Calculated properties

| Formula | Space group | System | Method | Result |
|---|---|---|---|---|
| Ti₃Ni₄ | R3̄, no. 148 | under 9 GPa pressure | r²SCAN | density of electronic states g(E) within roughly 0.4 eV on either side of the Fermi level 0.755 states/eV per atom |
| CuCd2Sn3O6 | P4mm | - | r²SCAN | density of electronic states g(E) within roughly 0.4 eV on either side of the Fermi level 0.147 states/eV per atom |
| HfScIr₂ | Fm3̄m, no. 225 | - | MS-B86bl | density of electronic states g(E) within roughly 0.4 eV on either side of the Fermi level 0.685 states/eV per atom |
| Mn₃Pt₅ | P2/m, no. 10 | +1% biaxial strain parallel to (001) | PBEsol | density of electronic states g(E) within roughly 0.4 eV on either side of the Fermi level 0.684 states/eV per atom; maximum spin magnetic moment on a single atom 3.648 Bohr magnetons; strain-induced change in total energy 3.224 meV per atom; half-trace of the in-plane stress tensor (compression negative) 3.668 GPa |
| IrCoPbO₆ | P3̄1c, no. 163 | - | mBEEF | density of electronic states g(E) within roughly 0.4 eV on either side of the Fermi level 0.600 states/eV per atom |
| V₃C | Pnma, no. 62 | - | r2SCAN+rVV10 | density of electronic states g(E) within roughly 0.4 eV on either side of the Fermi level 0.749 states/eV per atom |
| Be8HfTi3 | Fmmm | - | PBEsol | density of electronic states g(E) within roughly 0.4 eV on either side of the Fermi level 0.622 states/eV per atom |
| WRe3P6Sb2 | Cm | - | OFR2 | density of electronic states g(E) within roughly 0.4 eV on either side of the Fermi level 0.326 states/eV per atom |
| Pd₅AuGe₃ | P6₃/mcm, no. 193 | under 2.5 GPa pressure | r2SCAN+SOC | density of electronic states g(E) within roughly 0.4 eV on either side of the Fermi level 0.414 states/eV per atom |
| TiVO₄ | Pmc2₁, no. 26 | +0.75% biaxial strain parallel to (001) | PBEsol | density of electronic states g(E) within roughly 0.4 eV on either side of the Fermi level 0.237 states/eV per atom; electron spin polarization in an energy window around EF 69.42 %; maximum spin magnetic moment on a single atom 0.961 Bohr magnetons; strain-induced change in total energy 0.890 meV per atom; half-trace of the in-plane stress tensor (compression negative) 1.417 GPa |
| rutile VO2 | P42/mnm | - | r²SCAN | density of electronic states g(E) within roughly 0.4 eV on either side of the Fermi level 0.462 states/eV per atom; electron spin polarization in an energy window around EF 99.58 %; ω_max(Γ) of the simulation cell 645.4 1/cm; maximum spin magnetic moment on a single atom 0.960 Bohr magnetons |
| Ti3PtS4Te4 | P2/m | on the lattice of Hf3PtS4Te4 | v2-sregTM | density of electronic states g(E) within roughly 0.4 eV on either side of the Fermi level 0.426 states/eV per atom |
| Fe₇InAl₄ | P3̄m1, no. 164 | - | PBEsol | density of electronic states g(E) within roughly 0.4 eV on either side of the Fermi level 0.835 states/eV per atom; electron spin polarization in an energy window around EF -25.56 %; maximum spin magnetic moment on a single atom 2.213 Bohr magnetons |
| Fe₅Ni₇ | C2/m, no. 12 | - | TM | density of electronic states g(E) within roughly 0.4 eV on either side of the Fermi level 0.859 states/eV per atom; electron spin polarization in an energy window around EF -54.53 %; maximum spin magnetic moment on a single atom 2.678 Bohr magnetons |
| 1T-VTe2 | P-3m1 | no spin | LDA | density of electronic states g(E) within roughly 0.4 eV on either side of the Fermi level 0.762 states/eV per atom; relative energy vs. FM start 0.00 meV per V atom |
| Ni₇LiCu₄ | Pmm2, no. 25 | - | PBEsol | density of electronic states g(E) within roughly 0.4 eV on either side of the Fermi level 1.150 states/eV per atom; electron spin polarization in an energy window around EF -34.75 %; maximum spin magnetic moment on a single atom 0.426 Bohr magnetons |
| Gd₂Mn₂O₇ | C2/m, no. 12 | -3.6% [100] uniaxial strain, lateral dimensions fixed | PBEsol | density of electronic states g(E) within roughly 0.4 eV on either side of the Fermi level 0.322 states/eV per atom; electron spin polarization in an energy window around EF 82.66 %; maximum spin magnetic moment on a single atom 6.820 Bohr magnetons; strain-induced change in total energy 13.93 meV per atom; uniaxial normal stress (compression negative) -8.255 GPa |
| ordered RuNi₃Si₁.₅Ge₀.₅ | Pm, no. 6 | +1% biaxial strain parallel to (100) | PBEsol | density of electronic states g(E) within roughly 0.4 eV on either side of the Fermi level 0.612 states/eV per atom; strain-induced change in total energy 1.808 meV per atom; half-trace of the in-plane stress tensor (compression negative) 2.382 GPa |
| MnWCr10 | P-1 | - | r²SCAN | density of electronic states g(E) within roughly 0.4 eV on either side of the Fermi level 0.815 states/eV per atom |
| C6H10Te6 | C2 | at 6 GPa | EV93 | density of electronic states g(E) within roughly 0.4 eV on either side of the Fermi level 0.155 states/eV per atom |
| HfScRu | Pmmm | +1.5% uniaxial strain along [010], other dimensions held | r²SCAN | density of electronic states g(E) within roughly 0.4 eV on either side of the Fermi level 0.766 states/eV per atom; strain-induced change in total energy 2.464 meV per atom; uniaxial normal stress (compression negative) 3.038 GPa |
| SrMoFeP2 | I-4m2 | spins up-up-down | HSE06 | density of electronic states g(E) within roughly 0.4 eV on either side of the Fermi level 0.270 states/eV per atom; electron spin polarization in an energy window around EF 1.82 %; maximum spin magnetic moment on a single atom 2.726 Bohr magnetons |
| Ti5SnSi2 | I4/mcm | - | r²SCAN | density of electronic states g(E) within roughly 0.4 eV on either side of the Fermi level 1.097 states/eV per atom |
| SrFeCr₂O₈ | P3̄m1, no. 164 | uniaxial strain ε = +2% along [112̄0] | PBEsol | density of electronic states g(E) within roughly 0.4 eV on either side of the Fermi level 0.259 states/eV per atom; electron spin polarization in an energy window around EF -97.85 %; maximum spin magnetic moment on a single atom 3.420 Bohr magnetons; strain-induced change in total energy 1.232 meV per atom; uniaxial normal stress (compression negative) 1.392 GPa |